Calculated properties

the reaction Mo(cyclo[CCHCHCHCHCH])* → Mo* + cyclo[CCHCHCHCHCH]* on Mo(110) was studied in RPBE//rev-vdW-DF2, where its transition-state energy relative to the adsorbed reactant equals 0.52 eV.
Within r²SCAN+rVV10//rev-vdW-DF2, the reaction Ru(C6H6)(chd)* → Ru(cyclo[CH2CHCHCHCHCH])(C6H6)* + H* on Ru(0001) precovered with 7.5 O per nm² (1.59 nm² cell, chd: 1,3-cyclohexadiene) (remark: the same calculation in rev-vdW-DF2 missed its lab check on clean surfaces' barriers) is found to have a transition-state energy relative to the adsorbed reactant of 1.38 eV and a transition-state destabilisation relative to the clean surface, both energies referenced to the gas (positive = less stable) of 0.41 eV.